crystal	space group	case	theory	remark	surface energy per unit area [J m-2]	measured
(010) RbCu2TaSe4 surface	Ama2	-	r2SCAN+rVV10	-	0.22	-
(110) CaTi2O4 surface	Cmcm	-	r2SCAN+rVV10	-	1.65	-
(01-15) InSbS2 surface	R-3m	-	r2SCAN+rVV10	perhaps lowered by a distortion	0.28	-
(111) half-Heusler lithium zinc arsenide surface	-	-	r2SCAN+rVV10	may be polar	0.78	-
coesite (silicon(IV) oxide)	-	(001) facet	r2SCAN+rVV10	may be polar	2.34	SiO2 (amorphous): mean surface energy = 0.27 J/m² (surface enthalpy)
(01-13) Mn6Co5Ge surface	P3m1	-	DFT (r2SCAN)	-	2.28	-
(100) Ag2HgSiTe2Se2 surface	C2	-	DFT (r2SCAN)	-	0.22	-
(102) Cu2MnAlSe4 surface	I-4	-	DFT (r2SCAN)	-	0.49	-
(112) Mn3Co3Ga2 surface	Pmmm	-	DFT (r2SCAN)	-	1.69	-
(100) Be2PN3 surface	Cmc21	-	DFT (r2SCAN)	-	1.66	-
NdRhCu	Imma	(011) surface	DFT (r2SCAN)	-	1.39	-
(001) Tl2PbO4 surface	Pnma	-	DFT (r2SCAN)	-	0.45	-
(010) Cu3AsS4 surface	Pmn21	-	DFT (r2SCAN)	-	0.29	-
SrAlSi	P-6m2	(0001) surface	DFT (r2SCAN)	-	0.90	-
MgGa2O4 (magnesium gallium oxide)	P4122	(001) facet	DFT (r2SCAN)	-	1.38	-
Sc3Rh4Zn	R-3m	(10-11) surface	DFT (r2SCAN)	-	2.01	-